The (0 1 0) surface plane of intermetallic NbW2Mo3 (Cmm2) (film thickness 9.0 Å) was studied in GGA-PBE, where its D(E) averaged from about 0.2 eV below to about 0.2 eV above EF equals 0.849 states/eV per atom.
Within r²SCAN, a neutral vacant magnesium site in intermetallic Li2Mg (Cmcm) (supercell of 36 atoms, under lithium-rich conditions) is found to have a formation enthalpy of 0.56 eV.
Within r²SCAN, the (11-20) surface of LiScTe2 (R3m) (9.2 Å film) is found to have an E_vac − E_VBM of 4.97 eV.
Within MS2, the (11-20) surface plane of SiGe (P3m1) (7.9 Å layer with hydrogen surface passivation) is found to have a calculated VBM–CBM gap of 1.59 eV. Experimentally, Si0.5Ge0.5 (alloy, amorphous) has an optical gap of 1.43 eV (film, hydrogenated a-Si,Ge:H, about 50 at.% Ge, magnetron sputtered, Tauc plot).
A neutral vacant cobalt site in intermetallic Co3Fe (Pm-3m) (calculated in a cell of 32 atoms) was studied in GGA-PBE, where its D(E) averaged from about 0.4 eV below to about 0.4 eV above EF equals 1.183 states/eV per atom, its spin polarization near the Fermi level equals -38.46 %, its total magnetization of the cell equals 55.96 μ_B and its highest spin magnetic moment among all atomic sites equals 2.516 μ_B.
The (11-20) surface plane of Ga2PAs (R3m) (film thickness 9.7 Å) was studied in r²SCAN, where its E_vac − E_VBM equals 5.32 eV.
Within HSE, the (0001) surface plane of hexagonal sodium bismuthide (P6_3/mmc) (film thickness 19.3 Å) is found to have an electron affinity of 2.73 eV.
Within vdW-DF, HfSnSi2O8 (P1) (remark: doubtful) is found to have a directionally averaged hole effective mass (harmonic mean) of 6.438 m_e.
Within LAK, the (11-20) surface plane of Mg3P2 (magnesium phosphide) (P-3m1) (film thickness 6.2 Å) (remark: doubtful: it includes the strain energy of another functional's geometry) is found to have a surface energy σ of 0.96 J/m².
A neutral nitrogen self-interstitial in yttrium gallium aluminum nitride (YGaAl4N6) (Cm) (36-atom supercell, referenced to the pure elements) was studied in GGA-PBE (remark: doubtful: it includes the strain energy of another functional's geometry), where its formation enthalpy equals 3.44 eV.
cadmium lead tin sulfide (Cd3PbSn2S6) (Pm) was studied in PET-MAD-S 1.6 (machine-learned potential), where its VRH shear modulus G equals 23.85 GPa, its aggregate Young's modulus Y (VRH) equals 61.50 GPa, its max. Γ phonon freq. (computed cell) equals 259.4 cm^-1, its νH equals 0.289, its longitudinal acoustic velocity (polycrystalline average) equals 3.698 km/s and its transverse elastic wave velocity in the polycrystal equals 2.014 km/s.
The (1 1 0) surface plane of cubic gallium phosphide (film thickness 7.8 Å) was studied in LDA, where its surface energy σ equals 1.00 J/m². Experiment gives it a surface energy of 1.5 J/m² (single crystal, (110) face, indentation bend fracture).
Zn4SeS3 (P-43m) was studied in Stillinger-Weber (force field), where its V/N equals 20.8 Å3/atom.
A bismuth-on-cobalt substitution in rutile-type cobalt fluoride (substitution level 1/8) was studied in GGA-PBEsol (remark: doubtful), where its c lattice constant equals 3.242 Å and its relative variation of the volume per atom equals 7.640 %.
Within GGA-PBEsol, HfMoAs4 (Cm) is found to have a V/N of 17.9 Å3/atom.
The (1 1 0) surface plane of intermetallic MgLiSn (F-43m) (film thickness 11.2 Å) was studied in PET-MAD-S 1.6 (machine-learned potential), where its surface energy σ equals 0.27 J/m².